K4H4TeS3 (No. 1) by DFT-r2SCAN => volume 23.5 A^3/atom
BaP2 (No. 141) by PET-OMat-S (machine-learned potential) (remark: doubtful: it relaxed to a cell whose proportions differ from the given one's by over 8%) => volume 26.7 A^3/atom
ordered CdSe0.25Te0.75 (No. 38) by MS2 => calculated lowest direct bandgap 0.659 eV
Ba2AuN (No. 160) by optB88-vdW (remark: doubtful: it includes the strain energy of another functional's geometry) => heat of formation -0.89 eV atom⁻¹
ScHfIrAg (No. 216), on the lattice of ScHfIrRh by DFT (LDA) => average DOS within approximately ±0.2 eV of the Fermi level 0.729 states/eV per atom, mean Fermi velocity ⟨vF⟩ 4.103 10⁵ m/s
TiTaZn4 (No. 123), on the lattice of TiVZn4 by r2SCAN+SOC => average DOS within approximately ±0.2 eV of the Fermi level 0.429 states/eV per atom
TiVGe (P4/nmm) by DFT-r2SCAN => ρλ product along [001] 19.58 10⁻¹⁶ Ω m²
Cu2AlBSe4 (I-4), -1.5% uniaxial strain along [001] by DFT-PBEsol => calculated lowest direct bandgap 1.395 eV